compound  space group  case  functional  remark  result
1T-cobalt ditelluride  -  -  r2SCAN meta-GGA  -  plasma energy (a) 4.9 eV; plasma energy (c) 3.2 eV
KLi3GeO4  P-1, #2  -  r2SCAN meta-GGA  without LO-TO splitting  highest zone-center phonon frequency 774 cm-1
Cu2FeSiSe4  I-42m, #121  -  r2SCAN and PBEsol+U  -  highest polar longitudinal frequency 405 cm-1
AgMo3O6(PO4)2  P2_1/m, #11  -  r2SCAN+U  -  isochoric specific heat at 298 K 0.503 J/(g K)
CaF2-type cobalt disilicide  -  -  r2SCAN meta-GGA  -  strongest Raman line 345 cm-1
CuZnPdO4  Imma  at 300 K  r2SCAN meta-GGA  -  median free path (heat carriers) 160 nm; median speed (heat carriers) 3.0 km/s; median lifetime (heat carriers) 43 ps
CdZnTe2  P3m1  -  r2SCAN + spin-orbit coupling  -  undoped conductivity over relaxation time (a, 600 K) 0.00014 ×10¹⁸ per Ω m s; undoped conductivity over relaxation time (a, 900 K) 0.0072 ×10¹⁸ per Ω m s; undoped conductivity over relaxation time (c, 600 K) 0.00011 ×10¹⁸ per Ω m s; undoped conductivity over relaxation time (c, 900 K) 0.0055 ×10¹⁸ per Ω m s
Ba4InSbO8  Cmmm  -  r2SCAN meta-GGA  -  rms displacement at 298 K (Ba, a) 0.088 Å; rms displacement at 298 K (Ba, b) 0.073 Å; rms displacement at 298 K (Ba, c) 0.089 Å; rms displacement at 298 K (In, a) 0.062 Å; rms displacement at 298 K (In, b) 0.065 Å; rms displacement at 298 K (In, c) 0.062 Å
La2GaSbO7  Imma  at 300 K  r2SCAN meta-GGA  -  lattice thermal conductivity (a) 3.2 W/(m K); lattice thermal conductivity (b) 3.8 W/(m K); lattice thermal conductivity (c) 3.1 W/(m K)
Na3Ca3AlP4  P63mc  -  r2SCAN meta-GGA  -  rms displacement along one axis at 298 K (Na) 0.147 Å; rms displacement along one axis at 298 K (Ca) 0.107 Å; rms displacement along one axis at 298 K (Al) 0.089 Å; rms displacement along one axis at 298 K (P) 0.099 Å
YbZnPb  P63mc  -  r2SCAN + spin-orbit coupling  The undoped crystal's own electrons and holes change the coefficient by 10 μV/K or more up to 10²¹ per cm³ at 300 K, up to 10²¹ at 600 K and up to 10²¹ at 900 K, and the second set's often at heavier doping and lower temperature too. Those values, of which some even have their sign reversed, hang on the overlap, and on giving electrons and holes the same relaxation time. r2SCAN can close a real gap  undoped conductivity over relaxation time (a, 300 K) 100 ×10¹⁸ per Ω m s; undoped conductivity over relaxation time (a, 600 K) 160 ×10¹⁸ per Ω m s; undoped conductivity over relaxation time (a, 900 K) 210 ×10¹⁸ per Ω m s; undoped conductivity over relaxation time (c, 300 K) 32 ×10¹⁸ per Ω m s; undoped conductivity over relaxation time (c, 600 K) 47 ×10¹⁸ per Ω m s; undoped conductivity over relaxation time (c, 900 K) 62 ×10¹⁸ per Ω m s
K2OsO2(OH)4  I4/mmm, #139  -  r2SCAN meta-GGA  has imaginary modes; without LO-TO splitting  highest zone-center phonon frequency 3846 cm-1